Calculated properties

[B3LYP-D4/C-PCM with 12 explicit outer waters] aqueous-phase [In(C6H4O2)(OH)(H2O)3], octahedral, singlet, ligand bound by 2 phenolic O; ligand, in any protonation state: catecholate: mean bond length from In to the ligand's phenolic O = 2.161 Å, average In–OH bond length = 2.104 Å, average In–O distance to the coordinated water molecules = 2.264 Å, number of hydrogen bonds donated to outer-sphere water molecules = 7, H-bond count with outer waters (solute as acceptor) = 6